crystal  space group  method  remark  ΔE_f [eV/atom]
hexagonal W5MoN6  #187  PET-OMat-S (machine-learned potential)  -  -0.2
K4PbI6  Pbam  LAK  doubtful: it includes the strain energy of another functional's geometry  -1.6